Simulation summary

PET-OMat-S (machine-learned potential) gives Fe<sub>2</sub>ZnAl (space group No. 119) a wavenumber of the lowest-lying optical phonon at the Brillouin zone centre (negative if imaginary) of 160.6 cm-1. PBEsol predicts that the (110) surface of MnCo4 (space group I4/m) (11.6 Å film) (remark: doubtful) has a density of electronic states g(E) within roughly 0.2 eV on either side of the Fermi level of 1.444 states/eV per atom, a spin polarization near the Fermi level of -25.82 % and a largest local magnetic moment (spin contribution) of 2.290 μB. PET-OMAD-S (machine-learned potential) gives Zr<sub>2</sub>TiVN<sub>4</sub> (space group No. 160) a heat of formation of -1.72 eV/atom. r2SCAN gives Cu<sub>5</sub>In (space group No. 189) a density of electronic states g(E) within roughly 0.2 eV on either side of the Fermi level of 0.286 states/eV per atom. r2SCAN predicts that the neutral V<sub>O</sub> defect (5-fold site) in Sr<sub>6</sub>NbO<sub>8</sub> (space group No. 225) (30-atom supercell, referenced to the pure elements) has a ΔE<sub>f</sub> of 6.53 eV. HSE06 gives the N<sub>C</sub> defect in Zr<sub>4</sub>C<sub>2</sub>O (space group No. 2) (1-in-10 replacement) a density of electronic states g(E) within roughly 0.4 eV on either side of the Fermi level of 0.275 states/eV per atom. r2SCAN gives the neutral As<sub>Al</sub> defect in Al<sub>2</sub>AsBi (space group No. 122) (supercell of 32 atoms) a calculated highest occupied to lowest unoccupied eigenvalue gap of 0.195 eV. r2SCAN predicts that the Ni<sub>Mg</sub> defect (site 1 of 2) in Mg<sub>3</sub>Sc<sub>9</sub>O<sub>2</sub> (space group No. 164) (1-in-6 replacement) has a density of electronic states g(E) within roughly 0.4 eV on either side of the Fermi level of 0.900 states/eV per atom. r2SCAN+D3(BJ) predicts that a (001) slab of Na<sub>4</sub>UO<sub>5</sub> (space group No. 87) (d<sub>slab</sub> = 6.9 Å) (remark: doubtful: it includes the strain energy of another functional's geometry) has a surface energy γ of 0.79 J/m2. r2SCAN+D3(BJ) gives a two-dimensional crystal of ZrSn<sub>2</sub>S<sub>6</sub> (space group No. 162) (1L) a reciprocal of the direction-averaged inverse hole effective mass of 0.479 m_e. HSE12 gives a (10-11) slab of Co<sub>2</sub>Al<sub>3</sub> (space group No. 166) (d<sub>slab</sub> = 7.1 Å) a work function Φ of 4.18 eV. HSE06 gives a (010) slab of Fe<sub>2</sub>AgS<sub>3</sub> (space group No. 14) (d<sub>slab</sub> = 9.2 Å) a calculated band-gap energy of 0.00 eV. r2SCAN predicts that the neutral V<sub>Pt</sub> defect in Ti<sub>3</sub>Pt<sub>2</sub>PdZn<sub>2</sub>Al (space group No. 38) (supercell of 27 atoms) has an average outward relaxation of the first-neighbor shell around the defect of -0.056 Å and a largest atomic shift in the host crystal of 0.125 Å. optB88-vdW gives a (010) slab of Sr<sub>2</sub>ZnGeN (space group No. 11) (d<sub>slab</sub> = 9.4 Å) a work function Φ of 3.38 eV. PBEsol predicts that the (100) surface of K2SbBr5 (space group C2) (11.8 Å film) has an ionization potential (IP) of 6.08 eV. RS-DDH predicts that Na substituting for Li in LiFeSiO4 (space group Pc) (1 in 4) has a calculated largest spacing between adjacent energy levels near the Fermi level of 5.351 eV, a calculated highest occupied to lowest unoccupied eigenvalue gap of 5.351 eV, a total spin moment m<sub>s</sub> of the cell of 20 μB and a largest local magnetic moment (spin contribution) of 4.027 μB.